First-principles data

- In2 S1 Se1, isolated sheet, biaxial strain ε_∥ = +2.4%: HSE06@PBE calculated band gap E_g 2.1 eV